Simulation summary

Formula  System  Method  Remark  Result
gas-phase reaction Si(CH3)3(OCH3) + cyclo[OSiH2OSiH2OSiH2OSiH2] → Si(CH3)3(OSiH2OSiH2OSiH2OSiH2OCH3)  second reactant: a molecular model of a siloxane ring of four Si; surface modeled: silica  transition-state theory with Eckart tunneling on PBE0-D3(BJ)//ωB97X-D3(BJ)  not checked against measurements  log₁₀ of the second-order rate constant (cm³ molecule⁻¹ s⁻¹) in the infinite-pressure limit at 100 °C -31.8; log₁₀ of the second-order rate constant (cm³ molecule⁻¹ s⁻¹) in the infinite-pressure limit at 200 °C -28.7; log₁₀ of the second-order rate constant (cm³ molecule⁻¹ s⁻¹) in the infinite-pressure limit at 300 °C -26.7; log₁₀ of the second-order rate constant (cm³ molecule⁻¹ s⁻¹) in the infinite-pressure limit at 400 °C -25.2
the gas-phase reaction Hf(N(CH3)2)3Cp + cyclo[NHSiH2NHSiH2] → Hf(cyclo[NSiH2NHSiH2])(N(CH3)2)3 + CpH  second reactant: a molecular model of a silazane ring of two Si; surface modeled: silicon nitride  transition-state theory with Eckart tunneling on PW6B95-D3(BJ)//ωB97X-D3(BJ)  not checked against measurements; a structure keeps a stray imaginary mode  log₁₀ of the second-order rate constant (cm³ molecule⁻¹ s⁻¹) in the infinite-pressure limit at 100 °C -29.5; log₁₀ of the second-order rate constant (cm³ molecule⁻¹ s⁻¹) in the infinite-pressure limit at 200 °C -26.7; log₁₀ of the second-order rate constant (cm³ molecule⁻¹ s⁻¹) in the infinite-pressure limit at 300 °C -24.9; log₁₀ of the second-order rate constant (cm³ molecule⁻¹ s⁻¹) in the infinite-pressure limit at 400 °C -23.5
the gas-phase oxidative addition Pt(CH3)2(cod) + H2O → PtH(CH3)2(cod)(OH)  cod: 1,5-cyclooctadiene  transition-state theory with Eckart tunneling on PBE0-D3(BJ)//ωB97X-D3(BJ)  the same calculation in ωB97M-V missed its lab check on rates; may be far slower at low pressure  log₁₀ of the second-order rate constant (cm³ molecule⁻¹ s⁻¹) in the infinite-pressure limit at 100 °C -40.8; log₁₀ of the second-order rate constant (cm³ molecule⁻¹ s⁻¹) in the infinite-pressure limit at 200 °C -35.0; log₁₀ of the second-order rate constant (cm³ molecule⁻¹ s⁻¹) in the infinite-pressure limit at 300 °C -31.2; log₁₀ of the second-order rate constant (cm³ molecule⁻¹ s⁻¹) in the infinite-pressure limit at 400 °C -28.5
vapor-phase oxidative addition (OA) step MoI4 + SiH4 → MoH(SiH3)I4  -  transition-state theory with Eckart tunneling on ωB97M-V//ωB97X-D3(BJ)  this method missed its lab check on rates; part of the path wasn't followed, so the barrier may be higher; needs a change of spin, so may be far slower; may be far slower at low pressure; a path in another spin may be far faster  common logarithm of the limiting high-pressure second-order rate constant in cm³/(molecule·s) at 100 °C via the singlet pathway -37.9; common logarithm of the limiting high-pressure second-order rate constant in cm³/(molecule·s) at 200 °C via the singlet pathway -32.6; common logarithm of the limiting high-pressure second-order rate constant in cm³/(molecule·s) at 300 °C via the singlet pathway -29.1; common logarithm of the limiting high-pressure second-order rate constant in cm³/(molecule·s) at 400 °C via the singlet pathway -26.6
gas-phase reaction Si(CH3)3(OCH3) + Si(OH)2(OSiH3)2 → Si(CH3)3(OSi(OH)(OSiH3)2) + CH3OH  second reactant: a molecular model of a geminal silanol; surface modeled: silica  transition-state theory with Eckart tunneling on PBE0-D3(BJ)//ωB97X-D3(BJ)  not checked against measurements  log₁₀ of the second-order rate constant (cm³ molecule⁻¹ s⁻¹) in the infinite-pressure limit at 100 °C -30.0; log₁₀ of the second-order rate constant (cm³ molecule⁻¹ s⁻¹) in the infinite-pressure limit at 200 °C -27.3; log₁₀ of the second-order rate constant (cm³ molecule⁻¹ s⁻¹) in the infinite-pressure limit at 300 °C -25.5; log₁₀ of the second-order rate constant (cm³ molecule⁻¹ s⁻¹) in the infinite-pressure limit at 400 °C -24.2
the gas-phase oxidative addition Ru(CO)3 + H2O → RuH(OH)(CO)3  -  transition-state theory with Eckart tunneling on CCSD(T)//ωB97X-D3(BJ)  the same calculation in ωB97M-V missed its lab check on rates; overstated, as the saddle lies below the reactants; may be far slower at low pressure; its basis overbinds saddles with such heavy atoms, so the barrier is probably too low  log₁₀ of the second-order rate constant (cm³ molecule⁻¹ s⁻¹) in the infinite-pressure limit at 100 °C -12.5; log₁₀ of the second-order rate constant (cm³ molecule⁻¹ s⁻¹) in the infinite-pressure limit at 200 °C -12.7; log₁₀ of the second-order rate constant (cm³ molecule⁻¹ s⁻¹) in the infinite-pressure limit at 300 °C -12.8; log₁₀ of the second-order rate constant (cm³ molecule⁻¹ s⁻¹) in the infinite-pressure limit at 400 °C -12.8
homogeneous gas reaction in which SiCl(CH3)3 and AlH3 swap ligands to yield SiHCl(CH3)2 and AlH2(CH3)  -  transition-state theory with Eckart tunneling on PBE0-D3(BJ)//ωB97X-D3(BJ)  not checked against measurements  log₁₀ of the second-order rate constant (cm³ molecule⁻¹ s⁻¹) in the infinite-pressure limit at 100 °C -25.5; log₁₀ of the second-order rate constant (cm³ molecule⁻¹ s⁻¹) in the infinite-pressure limit at 200 °C -23.0; log₁₀ of the second-order rate constant (cm³ molecule⁻¹ s⁻¹) in the infinite-pressure limit at 300 °C -21.4; log₁₀ of the second-order rate constant (cm³ molecule⁻¹ s⁻¹) in the infinite-pressure limit at 400 °C -20.3
formation of BCl2SiClF2 from BCl3 and SiF2 via gas-phase insertion  -  transition-state theory with Eckart tunneling on ωB97M-V//ωB97X-D3(BJ)  this method missed its lab check on rates; may be far slower at low pressure  log₁₀ of the second-order rate constant (cm³ molecule⁻¹ s⁻¹) in the infinite-pressure limit at 100 °C -16.7; log₁₀ of the second-order rate constant (cm³ molecule⁻¹ s⁻¹) in the infinite-pressure limit at 200 °C -16.1; log₁₀ of the second-order rate constant (cm³ molecule⁻¹ s⁻¹) in the infinite-pressure limit at 300 °C -15.7; log₁₀ of the second-order rate constant (cm³ molecule⁻¹ s⁻¹) in the infinite-pressure limit at 400 °C -15.4
homogeneous gas reaction in which MoF6 and Al(C2H5)3 swap ligands to yield Mo(C2H5)F5 and Al(C2H5)2F  -  transition-state theory with Eckart tunneling on ωB97M-V//ωB97X-D3(BJ)  not checked against measurements  log₁₀ of the second-order rate constant (cm³ molecule⁻¹ s⁻¹) in the infinite-pressure limit at 100 °C -16.6; log₁₀ of the second-order rate constant (cm³ molecule⁻¹ s⁻¹) in the infinite-pressure limit at 200 °C -16.3; log₁₀ of the second-order rate constant (cm³ molecule⁻¹ s⁻¹) in the infinite-pressure limit at 300 °C -16.1; log₁₀ of the second-order rate constant (cm³ molecule⁻¹ s⁻¹) in the infinite-pressure limit at 400 °C -15.9
homogeneous gas-phase protolytic reaction between SnCl2 and HCOOH producing Sn(HCOO)Cl and HCl  -  transition-state theory with Eckart tunneling on PW6B95-D3(BJ)//ωB97X-D3(BJ)  the same calculation in ωB97M-V missed its lab check on rates  log₁₀ of the second-order rate constant (cm³ molecule⁻¹ s⁻¹) in the infinite-pressure limit at 100 °C -15.3; log₁₀ of the second-order rate constant (cm³ molecule⁻¹ s⁻¹) in the infinite-pressure limit at 200 °C -15.1; log₁₀ of the second-order rate constant (cm³ molecule⁻¹ s⁻¹) in the infinite-pressure limit at 300 °C -14.9; log₁₀ of the second-order rate constant (cm³ molecule⁻¹ s⁻¹) in the infinite-pressure limit at 400 °C -14.8
formation of SiH3SiCl3 from SiHCl3 and SiH2 via gas-phase insertion  -  transition-state theory with Eckart tunneling on PW6B95-D3(BJ)//ωB97X-D3(BJ)  the same calculation in ωB97M-V missed its lab check on rates; part of the path wasn't followed, so the barrier may be higher; overstated, as the saddle lies below the reactants; may be far slower at low pressure  log₁₀ of the second-order rate constant (cm³ molecule⁻¹ s⁻¹) in the infinite-pressure limit at 100 °C -10.0; log₁₀ of the second-order rate constant (cm³ molecule⁻¹ s⁻¹) in the infinite-pressure limit at 200 °C -10.5; log₁₀ of the second-order rate constant (cm³ molecule⁻¹ s⁻¹) in the infinite-pressure limit at 300 °C -11.0; log₁₀ of the second-order rate constant (cm³ molecule⁻¹ s⁻¹) in the infinite-pressure limit at 400 °C -11.2
vapor-phase oxidative addition (OA) step RhCl(CO)2 + CH3OH → RhH(CH3O)Cl(CO)2  -  transition-state theory with Eckart tunneling on ωB97M-V//ωB97X-D3(BJ)  this method missed its lab check on rates; may be far slower at low pressure  log₁₀ of the second-order rate constant (cm³ molecule⁻¹ s⁻¹) in the infinite-pressure limit at 100 °C -25.6; log₁₀ of the second-order rate constant (cm³ molecule⁻¹ s⁻¹) in the infinite-pressure limit at 200 °C -23.3; log₁₀ of the second-order rate constant (cm³ molecule⁻¹ s⁻¹) in the infinite-pressure limit at 300 °C -21.7; log₁₀ of the second-order rate constant (cm³ molecule⁻¹ s⁻¹) in the infinite-pressure limit at 400 °C -20.6
gas-phase reaction Si(CH3)3(N(CH3)2) + SiH3OH → Si(CH3)3(OSiH3) + HN(CH3)2  second reactant: a molecular model of a lone silanol, in its smallest model; surface modeled: silica  transition-state theory with Eckart tunneling on r²SCAN-D4//ωB97X-D3(BJ)  not checked against measurements  log₁₀ of the second-order rate constant (cm³ molecule⁻¹ s⁻¹) in the infinite-pressure limit at 100 °C -21.2; log₁₀ of the second-order rate constant (cm³ molecule⁻¹ s⁻¹) in the infinite-pressure limit at 200 °C -20.1; log₁₀ of the second-order rate constant (cm³ molecule⁻¹ s⁻¹) in the infinite-pressure limit at 300 °C -19.3; log₁₀ of the second-order rate constant (cm³ molecule⁻¹ s⁻¹) in the infinite-pressure limit at 400 °C -18.8
the gas-phase reaction HfCl4 + Si(CH3)(OSiH3)3 → Hf(CH3)Cl3 + SiCl(OSiH3)3  second reactant: a molecular model of a methyl; surface modeled: a low-k organosilicate  transition-state theory with Eckart tunneling on PW6B95-D3(BJ)//ωB97X-D3(BJ)  not checked against measurements; another of the model's groups binds in the highest saddle, which may lie too low  log₁₀ of the second-order rate constant (cm³ molecule⁻¹ s⁻¹) in the infinite-pressure limit at 100 °C -33.4; log₁₀ of the second-order rate constant (cm³ molecule⁻¹ s⁻¹) in the infinite-pressure limit at 200 °C -29.8; log₁₀ of the second-order rate constant (cm³ molecule⁻¹ s⁻¹) in the infinite-pressure limit at 300 °C -27.3; log₁₀ of the second-order rate constant (cm³ molecule⁻¹ s⁻¹) in the infinite-pressure limit at 400 °C -25.6
gas-phase silylation reaction Hf(CH3O)4 + Si2H6 → Hf(CH3O)3(SiH3) + SiH3OCH3  -  transition-state theory with Eckart tunneling on r²SCAN-D4//ωB97X-D3(BJ)  not checked against measurements  log₁₀ of the second-order rate constant (cm³ molecule⁻¹ s⁻¹) in the infinite-pressure limit at 100 °C -25.9; log₁₀ of the second-order rate constant (cm³ molecule⁻¹ s⁻¹) in the infinite-pressure limit at 200 °C -23.5; log₁₀ of the second-order rate constant (cm³ molecule⁻¹ s⁻¹) in the infinite-pressure limit at 300 °C -21.9; log₁₀ of the second-order rate constant (cm³ molecule⁻¹ s⁻¹) in the infinite-pressure limit at 400 °C -20.7
gas-phase ligand exchange Ru(Me-amd)2(CO)2 + BH3 → RuH(Me-amd)(CO)2 + BH2N(C(CH3)(NCH3))(CH3)  Me-amd: N,N'-dimethylacetamidinate  transition-state theory with Eckart tunneling on PW6B95-D3(BJ)//ωB97X-D3(BJ)  not checked against measurements; in ωB97M-V at 300 °C it's limited by collisions, so only an upper bound; overstated, as the saddle lies below the reactants; the pair may be trapped as a complex  log₁₀ of the second-order rate constant (cm³ molecule⁻¹ s⁻¹) in the infinite-pressure limit at 100 °C -9.2; log₁₀ of the second-order rate constant (cm³ molecule⁻¹ s⁻¹) in the infinite-pressure limit at 200 °C -9.2; log₁₀ of the second-order rate constant (cm³ molecule⁻¹ s⁻¹) in the infinite-pressure limit at 300 °C -9.4; log₁₀ of the second-order rate constant (cm³ molecule⁻¹ s⁻¹) in the infinite-pressure limit at 400 °C -10.0
homogeneous gas reaction in which VOCl3 and Al(CH3)3 swap ligands to yield VO(CH3)Cl2 and Al(CH3)2Cl  -  transition-state theory with Eckart tunneling on PBE0-D3(BJ)//ωB97X-D3(BJ)  not checked against measurements; overstated, as the saddle lies below the reactants  log₁₀ of the second-order rate constant (cm³ molecule⁻¹ s⁻¹) in the infinite-pressure limit at 100 °C -12.4; log₁₀ of the second-order rate constant (cm³ molecule⁻¹ s⁻¹) in the infinite-pressure limit at 200 °C -13.1; log₁₀ of the second-order rate constant (cm³ molecule⁻¹ s⁻¹) in the infinite-pressure limit at 300 °C -13.5; log₁₀ of the second-order rate constant (cm³ molecule⁻¹ s⁻¹) in the infinite-pressure limit at 400 °C -13.7
homogeneous gas reaction in which Co(CH2CHCH2)(CO)3 and AlH3 swap ligands to yield CoH(CO)3 and AlH2(CH2CHCH2)  -  transition-state theory with Eckart tunneling on PBE0-D3(BJ)//ωB97X-D3(BJ)  not checked against measurements  log₁₀ of the second-order rate constant (cm³ molecule⁻¹ s⁻¹) in the infinite-pressure limit at 100 °C -18.8; log₁₀ of the second-order rate constant (cm³ molecule⁻¹ s⁻¹) in the infinite-pressure limit at 200 °C -17.5; log₁₀ of the second-order rate constant (cm³ molecule⁻¹ s⁻¹) in the infinite-pressure limit at 300 °C -16.7; log₁₀ of the second-order rate constant (cm³ molecule⁻¹ s⁻¹) in the infinite-pressure limit at 400 °C -16.1
gas-phase abstraction reaction of TiF4 with SiCl3 to give TiF3 and SiCl3F  -  transition-state theory with Eckart tunneling on r²SCAN-D4//ωB97X-D3(BJ)  not checked against measurements  log₁₀ of the second-order rate constant (cm³ molecule⁻¹ s⁻¹) in the infinite-pressure limit at 100 °C -18.1; log₁₀ of the second-order rate constant (cm³ molecule⁻¹ s⁻¹) in the infinite-pressure limit at 200 °C -17.3; log₁₀ of the second-order rate constant (cm³ molecule⁻¹ s⁻¹) in the infinite-pressure limit at 300 °C -16.7; log₁₀ of the second-order rate constant (cm³ molecule⁻¹ s⁻¹) in the infinite-pressure limit at 400 °C -16.3
gas-phase ligand exchange Ru(CH3)Cp(CO)2 + BH3 → RuHCp(CO)2 + BH2CH3  -  transition-state theory with Eckart tunneling on ωB97M-V//ωB97X-D3(BJ)  not checked against measurements  log₁₀ of the second-order rate constant (cm³ molecule⁻¹ s⁻¹) in the infinite-pressure limit at 100 °C -24.6; log₁₀ of the second-order rate constant (cm³ molecule⁻¹ s⁻¹) in the infinite-pressure limit at 200 °C -22.2; log₁₀ of the second-order rate constant (cm³ molecule⁻¹ s⁻¹) in the infinite-pressure limit at 300 °C -20.7; log₁₀ of the second-order rate constant (cm³ molecule⁻¹ s⁻¹) in the infinite-pressure limit at 400 °C -19.5
gas-phase silylation reaction CrO2Cl2 + SiH4 → CrO2(SiH3)Cl + HCl  -  transition-state theory with Eckart tunneling on ωB97M-V//ωB97X-D3(BJ)  not checked against measurements; a lower saddle may exist  log₁₀ of the second-order rate constant (cm³ molecule⁻¹ s⁻¹) in the infinite-pressure limit at 100 °C -35.0; log₁₀ of the second-order rate constant (cm³ molecule⁻¹ s⁻¹) in the infinite-pressure limit at 200 °C -30.4; log₁₀ of the second-order rate constant (cm³ molecule⁻¹ s⁻¹) in the infinite-pressure limit at 300 °C -27.3; log₁₀ of the second-order rate constant (cm³ molecule⁻¹ s⁻¹) in the infinite-pressure limit at 400 °C -25.1
the gas-phase ligand exchange RhCl3 + Zn(C2H5)2 → Rh(C2H5)Cl2 + Zn(C2H5)Cl  -  transition-state theory with Eckart tunneling on ωB97M-V//ωB97X-D3(BJ)  not checked against measurements; a ground state's spin is unsure; overstated, as the saddle lies below the reactants; the pair may be trapped as a complex  log₁₀ of the second-order rate constant (cm³ molecule⁻¹ s⁻¹) in the infinite-pressure limit at 100 °C -10.6; log₁₀ of the second-order rate constant (cm³ molecule⁻¹ s⁻¹) in the infinite-pressure limit at 200 °C -11.4; log₁₀ of the second-order rate constant (cm³ molecule⁻¹ s⁻¹) in the infinite-pressure limit at 300 °C -12.0; log₁₀ of the second-order rate constant (cm³ molecule⁻¹ s⁻¹) in the infinite-pressure limit at 400 °C -12.4
gas-phase silylation reaction TiCl4 + SiH4 → Ti(SiH3)Cl3 + HCl  -  transition-state theory with Eckart tunneling on PBE0-D3(BJ)//ωB97X-D3(BJ)  not checked against measurements  log₁₀ of the second-order rate constant (cm³ molecule⁻¹ s⁻¹) in the infinite-pressure limit at 100 °C -36.6; log₁₀ of the second-order rate constant (cm³ molecule⁻¹ s⁻¹) in the infinite-pressure limit at 200 °C -31.5; log₁₀ of the second-order rate constant (cm³ molecule⁻¹ s⁻¹) in the infinite-pressure limit at 300 °C -28.1; log₁₀ of the second-order rate constant (cm³ molecule⁻¹ s⁻¹) in the infinite-pressure limit at 400 °C -25.6
gas-phase silylation Ru(CH3)Cp(CO)2 + SiH4 → Ru(SiH3)Cp(CO)2 + CH4  -  transition-state theory with Eckart tunneling on r²SCAN-D4//ωB97X-D3(BJ)  not checked against measurements; part of the path wasn't followed, so the barrier may be higher  log₁₀ of the second-order rate constant (cm³ molecule⁻¹ s⁻¹) in the infinite-pressure limit at 100 °C -32.0; log₁₀ of the second-order rate constant (cm³ molecule⁻¹ s⁻¹) in the infinite-pressure limit at 200 °C -27.9; log₁₀ of the second-order rate constant (cm³ molecule⁻¹ s⁻¹) in the infinite-pressure limit at 300 °C -25.2; log₁₀ of the second-order rate constant (cm³ molecule⁻¹ s⁻¹) in the infinite-pressure limit at 400 °C -23.3